Relaxed structures from a DFT study of the ligand transfer F* + BCl3 → Cl* + BFCl2, which hands Cl to a top Zr atom (originally bonded to 5 F and 3 O) on fluorinated monoclinic ZrO2(-111), with 18.0 F per nm²

They can include metastable forms and reference structures, such as a clean host or a free molecule. Learned potentials proposed many of the starting structures, and made any amorphous part.

A slab (BCl3F48O48Zr36), relaxed in r2SCAN+rVV10 with the first 48 atoms held:
136
Lattice="11.9703 0 0 -4.9808 11.1149 0 0 0 27.5" pbc="T T F"
F 9.416 1.998 6.005
F 3.769 5.708 6.004
F -1.879 9.416 6
F 6.556 1.361 6.582
F 0.907 5.067 6.582
F 7.224 8.771 6.582
F 2.499 2.951 6.812
F 8.819 6.657 6.812
F 3.168 10.36 6.813
F -0.054 2.424 6.918
F 6.268 6.127 6.92
F 0.618 9.832 6.919
F 1.662 0.015 7.116
F 7.983 3.722 7.116
F 2.332 7.427 7.116
F 10.669 0.321 7.457
F 5.018 4.027 7.456
F -0.633 7.733 7.457
Zr 9.733 2.516 7.792
Zr 4.082 6.221 7.793
Zr -1.568 9.925 7.79
O 4.276 0.652 7.855
O -1.375 4.358 7.854
O 4.945 8.062 7.856
Zr 6.382 0.217 8.083
Zr 0.73 3.923 8.081
Zr 7.05 7.628 8.082
Zr 3.832 2.529 8.253
Zr -1.818 6.235 8.253
Zr 4.502 9.94 8.254
F 8.421 0.907 8.529
F 2.77 4.612 8.528
F -2.88 8.319 8.529
Zr 0.496 0.382 8.725
Zr 6.815 4.087 8.724
Zr 1.165 7.793 8.724
F 1.828 2.098 8.913
F 8.149 5.802 8.914
F 2.499 9.507 8.915
O 5.924 2.207 8.965
O 0.273 5.912 8.964
O 6.593 9.617 8.966
O -0.662 2.122 9.224
O 5.658 5.827 9.225
O 0.008 9.533 9.225
O 8.57 3.279 9.473
O 2.92 6.984 9.473
O -2.73 10.69 9.473
O 3.853 2.964 10.195
O -1.799 6.674 10.197
O 4.522 10.372 10.209
O 6.663 0.245 10.525
O 1.004 3.946 10.506
O 7.324 7.655 10.519
O 0.222 0.286 10.842
O 6.545 3.99 10.84
O 0.894 7.701 10.838
Zr 5.554 2.02 11.126
Zr -0.093 5.725 11.121
Zr 6.225 9.433 11.141
O 4.25 0.462 11.303
Zr -0.288 2.364 11.337
O -1.401 4.167 11.293
Zr 6.037 6.067 11.339
O 4.922 7.872 11.322
Zr 0.388 9.774 11.339
Zr 8.61 3.545 11.538
Zr 2.955 7.244 11.542
Zr -2.694 10.949 11.543
O 9.719 1.735 11.564
O 4.071 5.441 11.559
O -1.577 9.146 11.568
Zr 2.768 3.886 11.741
Zr 8.429 0.172 11.767
Zr -2.879 7.585 11.751
O 1.774 1.912 12.025
O 8.099 5.61 12.032
O 2.456 9.313 12.038
O 7.324 1.956 12.387
O 1.665 5.663 12.36
O -3.975 9.368 12.374
O 4.469 2.935 12.672
O -1.171 6.627 12.679
O 5.146 10.346 12.722
O -0.258 2.645 13.404
O 6.068 6.318 13.404
O 0.428 10.047 13.399
O 9 3.79 13.645
O 2.664 0.093 13.655
O 3.319 7.464 13.656
F 0.176 0.122 13.95
O 2.398 3.705 13.892
F 6.491 3.809 13.946
O -3.245 7.385 13.897
O 3.07 11.097 13.924
F 0.843 7.516 13.954
Zr 1.513 1.83 14.129
Zr 2.184 9.223 14.142
Zr 7.832 5.516 14.151
F 5.535 1.297 14.34
F 6.244 8.67 14.346
F -0.09 4.98 14.384
Zr 4.481 3.374 14.621
Zr -1.153 7.069 14.621
Zr 7.589 1.992 14.727
Zr 5.186 10.787 14.677
Zr 1.957 5.697 14.784
Zr -3.687 9.381 14.79
O 9.689 1.566 14.965
O 4.055 5.256 15.011
O -1.575 8.954 14.971
Zr -1.418 3.391 15.114
Zr 4.916 7.094 15.096
Zr -0.737 10.804 15.101
F 3.284 1.884 15.427
F -2.336 5.564 15.421
F 3.999 9.242 15.378
F 0.336 2.16 15.739
F 6.667 5.891 15.759
F 1.012 9.587 15.75
F 8.331 3.495 15.914
F 2.746 7.176 15.975
F 6.643 10.3 16.019
F -2.844 10.841 15.983
F 5.799 2.976 16.061
F 0.195 6.67 16.062
F 7.342 0.873 16.26
F 1.807 4.538 16.283
F 8.174 8.194 16.275
F 4.593 0.216 16.881
F 5.249 7.621 16.881
F 4.591 11.099 17.244
Cl -1.134 3.835 17.419
B 3.667 11.09 18.221
Cl 2.769 9.636 18.477
Cl 8.513 1.377 19.218

A slab (BCl3F48O48Zr36), relaxed in r2SCAN+rVV10 with the first 48 atoms held:
136
Lattice="11.9703 0 0 -4.9808 11.1149 0 0 0 27.5" pbc="T T F"
F 9.416 1.998 6.005
F 3.769 5.708 6.004
F -1.879 9.416 6
F 6.556 1.361 6.582
F 0.907 5.067 6.582
F 7.224 8.771 6.582
F 2.499 2.951 6.812
F 8.819 6.657 6.812
F 3.168 10.36 6.813
F -0.054 2.424 6.918
F 6.268 6.127 6.92
F 0.618 9.832 6.919
F 1.662 0.015 7.116
F 7.983 3.722 7.116
F 2.332 7.427 7.116
F 10.669 0.321 7.457
F 5.018 4.027 7.456
F -0.633 7.733 7.457
Zr 9.733 2.516 7.792
Zr 4.082 6.221 7.793
Zr -1.568 9.925 7.79
O 4.276 0.652 7.855
O -1.375 4.358 7.854
O 4.945 8.062 7.856
Zr 6.382 0.217 8.083
Zr 0.73 3.923 8.081
Zr 7.05 7.628 8.082
Zr 3.832 2.529 8.253
Zr -1.818 6.235 8.253
Zr 4.502 9.94 8.254
F 8.421 0.907 8.529
F 2.77 4.612 8.528
F -2.88 8.319 8.529
Zr 0.496 0.382 8.725
Zr 6.815 4.087 8.724
Zr 1.165 7.793 8.724
F 1.828 2.098 8.913
F 8.149 5.802 8.914
F 2.499 9.507 8.915
O 5.924 2.207 8.965
O 0.273 5.912 8.964
O 6.593 9.617 8.966
O -0.662 2.122 9.224
O 5.658 5.827 9.225
O 0.008 9.533 9.225
O 8.57 3.279 9.473
O 2.92 6.984 9.473
O -2.73 10.69 9.473
O 3.852 2.965 10.195
O -1.799 6.674 10.197
O 4.522 10.371 10.208
O 6.661 0.243 10.523
O 1.005 3.947 10.506
O 7.325 7.655 10.518
O 0.222 0.286 10.842
O 6.543 3.99 10.839
O 0.894 7.702 10.838
Zr 5.555 2.02 11.126
Zr -0.092 5.725 11.12
Zr 6.225 9.432 11.138
O 4.251 0.461 11.306
Zr -0.289 2.364 11.334
O -1.4 4.166 11.286
Zr 6.038 6.066 11.341
O 4.924 7.873 11.323
Zr 0.387 9.772 11.341
Zr 8.609 3.545 11.537
Zr 2.956 7.246 11.543
Zr -2.693 10.948 11.543
O 9.72 1.735 11.564
O 4.07 5.443 11.561
O -1.578 9.145 11.569
Zr 2.768 3.887 11.74
Zr 8.424 0.174 11.764
Zr -2.881 7.581 11.752
O 1.773 1.912 12.027
O 8.095 5.61 12.032
O 2.454 9.314 12.04
O 7.322 1.956 12.382
O 1.666 5.666 12.362
O -3.976 9.366 12.377
O 4.467 2.937 12.67
O -1.169 6.628 12.679
O 5.145 10.35 12.715
O -0.26 2.643 13.403
O 6.067 6.308 13.409
O 0.426 10.039 13.406
O 9.023 3.808 13.632
O 2.665 0.09 13.655
O 3.327 7.475 13.657
F 0.175 0.125 13.943
O 2.396 3.706 13.893
F 6.492 3.801 13.945
O -3.246 7.379 13.899
O 3.069 11.097 13.92
F 0.845 7.513 13.961
Zr 1.514 1.827 14.129
Zr 7.832 5.508 14.159
Zr 2.183 9.224 14.151
F 5.525 1.292 14.336
F 6.233 8.666 14.332
F -0.089 4.979 14.382
Zr 4.477 3.378 14.617
Zr -1.155 7.07 14.621
Zr 5.181 10.791 14.663
Zr 7.57 1.975 14.755
Zr 1.955 5.697 14.789
Zr -3.693 9.378 14.784
O 9.681 1.57 14.972
O 4.049 5.258 15.017
O -1.582 8.952 14.979
Zr -1.423 3.393 15.091
Zr 4.916 7.096 15.096
Zr -0.742 10.801 15.106
F 3.283 1.887 15.425
F -2.328 5.564 15.431
F 3.997 9.264 15.402
F 0.336 2.165 15.736
F 6.662 5.892 15.764
F 1.015 9.592 15.762
F 8.302 3.526 15.885
F 2.739 7.188 15.97
F 6.637 10.288 16.002
F -2.859 10.846 15.977
F 5.788 2.969 16.061
F 0.188 6.662 16.065
F 7.333 0.866 16.265
F 1.793 4.539 16.288
F 8.161 8.192 16.271
F 4.569 0.212 16.888
F 5.239 7.62 16.884
F 9.609 0.039 17.293
Cl -1.196 3.76 17.43
B 9.962 0.502 18.5
Cl 11.618 0.382 18.977
Cl 8.718 1.164 19.496
